r2SCAN ΔSCF on r2SCAN+rVV10 geometries predicts that a Ga atom (in CH3Ga; bonded to C, and to 4 O of the surface) of the adsorbed product of the step O-H* + O-GaMe2* → (O)2GaMe* + CH4 (earlier: GaMe3 binds at O-H and loses Me as CH4) on SnO<sub>2</sub>(110) (rutile), hydroxylated, with 4.7 terminal OH/nm² and 4.7 bridging OH/nm² (coverage 0.78 per nm²) (remark: its lab check passed, but had no case like this; its calibration, in a metal, may not carry over; the product may have lower forms) has a Ga 2p3/2 binding energy (referenced to the vacuum level of the adsorbate-free surface, calibrated to one measured line) of 1123.11 eV.
PBEsol ΔSCF on r2SCAN+rVV10 geometries gives a Ga atom (in C2H5Ga; bonded to C, and to 3 N of the surface) of reacted GaEt3 (split into C2H5Ga (on N) and 2 × C2H5 (on Si)) on pristine β-Si<sub>3</sub>N<sub>4</sub>(0001) (coverage 0.67 per nm²) (remark: its lab check passed, but had no case like this; the surface is metastable, as it has a lower form; its calibration, in a metal, may not carry over; other products may be lower) a Ga 2p3/2 binding energy (referenced to the vacuum level of the adsorbate-free surface, calibrated to one measured line) of 1122.82 eV.
PBEsol ΔSCF on r2SCAN+rVV10 geometries gives a surface Ga atom (bonded to 3 N, and to S of the adsorbate; 0.1 Å below the adsorbate-free surface's top heavy atom) beside intact adsorbed EtSH on clean (10-10)-oriented GaN surface (coverage 1.01 per nm²) (remark: its lab check passed, but had no case like this; its calibration, in a metal, may not carry over; at best metastable, as a reacted form is lower) a Ga 2p3/2 binding energy (referenced to the vacuum level of the adsorbate-free surface, calibrated to one measured line) of 1121.84 eV.
r2SCAN ΔSCF on r2SCAN+rVV10 geometries predicts that a Ga atom (bonded to 3 C, and to O of the surface) of intact adsorbed GaEt3 on bare MgO(100) (coverage 0.71 per nm²) (remark: its lab check passed, but had no case like this; its calibration, in a metal, may not carry over) has a Ga 2p3/2 binding energy (referenced to the vacuum level of the adsorbate-free surface, calibrated to one measured line) of 1120.68 eV.
PBEsol ΔSCF on r2SCAN+rVV10 geometries predicts that a surface Ga atom (bonded to 3 O, and to Cl of the adsorbate; level with the adsorbate-free surface's top heavy atom; one of 3 alike) beside reacted SiH2Cl2 (split into SiH2 (on O) and 2 × Cl (on Ga)) on pristine β-Ga<sub>2</sub>O<sub>3</sub>(010) (coverage 0.73 per nm²) (remark: its lab check passed, but had no case like this; the surface is metastable, as it has a lower form; its calibration, in a metal, may not carry over; other products may be lower) has a Ga 2p3/2 binding energy (referenced to the vacuum level of the adsorbate-free surface, calibrated to one measured line) of 1123.57 eV.
r2SCAN ΔSCF on r2SCAN+rVV10 geometries predicts that a surface Ga atom (bonded to 3 As, and to N of the adsorbate; 0.4 Å below the adsorbate-free surface's top heavy atom) beside intact adsorbed HNMe2 on bare GaAs(110) (coverage 0.74 per nm²) (remark: its lab check passed, but had no case like this; its calibration, in a metal, may not carry over) has a Ga 2p3/2 binding energy (referenced to the vacuum level of the adsorbate-free surface, calibrated to one measured line) of 1121.87 eV.
HSE06 ΔSCF on r2SCAN+rVV10 geometries predicts that a surface Ga atom (bonded to 3 As, and to As of the adsorbate; 0.6 Å below the adsorbate-free surface's top heavy atom) beside intact adsorbed AsH3 on bare In0.5Ga0.5As(110) (coverage 0.69 per nm²) (remark: its lab check passed, but had no case like this; the alloy is an ordered stand-in; its calibration, in a metal, may not carry over) has a Ga 2p3/2 binding energy (referenced to the vacuum level of the adsorbate-free surface, calibrated to one measured line) of 1121.93 eV.
PBEsol ΔSCF on r2SCAN+rVV10 geometries gives a Ga atom (bonded to 3 C, and to O of the surface) of intact adsorbed GaMe3 on bare monoclinic HfO2(001) (coverage 0.95 per nm²) (remark: its lab check passed, but had no case like this; the surface is metastable, as it has a lower form; its calibration, in a metal, may not carry over) a Ga 2p3/2 binding energy (referenced to the vacuum level of the adsorbate-free surface, calibrated to one measured line) of 1121.99 eV.
PBEsol ΔSCF on r2SCAN+rVV10 geometries gives a surface Ga atom (bonded to 3 O, and to N of the adsorbate; 1.3 Å below the adsorbate-free surface's top heavy atom) beside the adsorbed product of the step O-Sn(NMe2)3* + H2O → O-Sn(NMe2)2(OH)* + HNMe2 (earlier: Sn(NMe2)4 binds at O-H and loses NMe2 as HNMe2) on amorphous InGaZnO4 with 6.9 OH per nm² (coverage 0.86 per nm²) (remark: its lab check passed, but had no case like this; one small patch, and a learned potential made the glass; the surface is metastable, as it has a lower form; its calibration, in a metal, may not carry over; the product may have lower forms) a Ga 2p3/2 binding energy (referenced to the vacuum level of the adsorbate-free surface, calibrated to one measured line) of 1121.85 eV.